Computed values

Within DFT-PBEsol, tin atoms randomly occupying silicon lattice sites in orthorhombic TiSi<sub>2</sub> in Fddd (4% of Si sites, equivalent to 2.9 per 100 total lattice sites) is found to have a typical distance from Sn to the nearest Sn of 4.88 Å, a typical distance from Sn to the nearest Ti of 2.64 Å, a typical distance from Sn to the nearest Si of 2.65 Å, a typical distance from Ti to the nearest Ti of 3.15 Å, a typical distance from Ti to the nearest Si of 2.54 Å and a typical distance from Si to the nearest Si of 2.52 Å.
Tin atoms randomly occupying tantalum lattice sites in cubic Ta in Im-3m (c = 3.0/100 per lattice site) was studied in DFT-PBEsol, where its typical distance from Sn to the nearest Sn equals 4.77 Å, its typical distance from Sn to the nearest Ta equals 2.89 Å and its typical distance from Ta to the nearest Ta equals 2.81 Å.